According to r2SCAN+rVV10, rhombohedral CsPS3 in R3 has a heat of formation of -0.79 eV/atom.
At the PBE level, cubic Cs7GdO5 in F-43m shows a density ρ of 3.53 g/cm^3, a signed distance to the hull of all other phases (positive above) of 98 meV atom⁻¹ and a cohesive energy Ec of 3.24 eV/atom.
According to r2SCAN+U, monoclinic AcBi2NiO9Tc in P2_1 (remark: the magnetic order is undecided) has a maximum local magnetic moment of 1.64 μ_B, a μ_0M_s of 0.12 T and an energy change from FM to the most stable non-FM ordering of 0.0 meV per magnetic atom.
At the r2SCAN level, EuRu2Ge2 in Fddd shows a modulus of elasticity in shear of 40 GPa and an elastic modulus (E) of 108 GPa.
At the r2SCAN level, Cu2Mg2S3 in R-3m shows a net magnetization of 0.00 μB per atom.
At the r2SCAN level, hexagonal BNaPd3 in P6/mmm shows a density ρ of 7.96 g/cm^3, a signed distance to the hull of all other phases (positive above) of -87 meV atom⁻¹, a cohesive energy Ec of 4.25 eV/atom and a total DOS at the Fermi energy of 0.171 per eV per atom.
At the PBE level, tetragonal NdRuSi in P4/nmm (remark: 4f moments left out) shows a net magnetization of 0.00 μB per atom.
At the r2SCAN level, trigonal As2MgMn2 in P-3m1 shows a net magnetization of 0.00 μB per atom.
According to r2SCAN, tetragonal GeInTeZr in P4/nmm has a heat of formation of -0.64 eV/atom.
At the r2SCAN+U level, monoclinic Cr3FeLi4O8 in C2/m shows a mean atomic volume of 8.8 Å³ per atom.
At the HSE06 level, trigonal FLi5Mg3MoO8 in P31m shows a calculated energy band gap of 3.87 eV.
According to DD-r2SCANH with spin-orbit coupling, Pb2BiSbO6 in R3 has an Eg^dir − Eg (DD-r2SCANH) of 0.50 eV.